Computed values

Formula & System & Theory & TS Al···I distance (bond cleavage) [Å] & Imaginary frequency of the transition state (magnitude, rigid slab) [cm⁻¹] & net QTAIM charge on the adsorbate in the transition state [e] & ΔZPE‡ (forward) [eV] \\
\hline
the reaction AlI* → Al* + I* on Al/Co-terminated CoAl(110) precovered with 6.6 O per nm² & 0.91 nm² cell & rev-vdW-DF2 & 2.93 & 59 & 1.39 & -0.01 \\